CC(C)O* dissociation into CCO* and C* on Mo(110) was studied in r2SCAN+rVV10//rev-vdW-DF2 (remark: the same calculation in rev-vdW-DF2 missed its lab check), where its forward barrier Ea,fwd, referenced to the adsorbed reactant equals 0.81 eV.
Within r2SCAN ΔSCF on r2SCAN+rVV10 geometries, a C atom (in a molecule with no bond to the surface; bonded to 2 H and 2 C; C-C 1.52 Å) of intact adsorbed butanal on a-SiO2 with OH coverage of 4.1 nm⁻² (at a coverage of 0.69/nm²) (remark: not checked against measurements; one small patch, and a learned potential made the glass; the surface is metastable, as it has a lower form; at best metastable, as a reacted form is lower) is found to have a core-level C 1s binding-energy shift (relative to C bonded to 2 H and 2 C in gaseous butanal, 1.52 and 1.52 Å from its heavy neighbours) of -0.42 eV, an initial-state part of the C 1s shift (relative to C bonded to 2 H and 2 C in gaseous butanal, 1.52 and 1.52 Å from its heavy neighbours) of 0.41 eV and a final-state (screening) part of the C 1s shift (relative to C bonded to 2 H and 2 C in gaseous butanal, 1.52 and 1.52 Å from its heavy neighbours) of -0.83 eV.
Within PBEsol + non-self-consistent spin-orbit coupling on rescaled r2SCAN geometries, a free-standing 0.45 nm diameter [111] nanowire of RhSi [P213] (10 atoms per repeat, as Rh5Si5, 300 K, current along the wire) (remark: not checked against measurements; partly reconstructed from the ideal cut) is found to have a conductance in the ballistic limit of 1.39 G₀, a specific ballistic conductance Gb/A of 0.685 ×10¹⁵ S/m², a ballistic conductance per area normalized to the bulk value of 6.81 and a conductivity relative to bulk at the same constant relaxation time of 7.82.
gaseous TiF3Cl (name: chlorotrifluorotitanium) was studied in ωB97M-V without VV10//ωB97X-D3(BJ), where its total dipole moment equals 0.13 D.